Calculated properties

Formula  System  Functional  Remark  Mean length of the stretching bonds [Å]
amorphous SiO2 with 4.1 OH per nm²  band of the Si-O stretch of O bonded to Hf and Si (mixed with the symmetric Hf-O stretch of O bonded to Hf and Si; motion of the slab's own bonds; the higher in wavenumber of 2 such; one mode per cell) at the reacting site after the step (O)2HfCl2* + H2O → (O)2HfCl(OH)* + HCl (earlier: HfCl4 binds at O-H and loses Cl as HCl, then the grafted group loses Cl as HCl to another O-H), 1.5 nm² cell  PBEsol  one small patch, and a learned potential made the glass; the product may have lower forms  1.606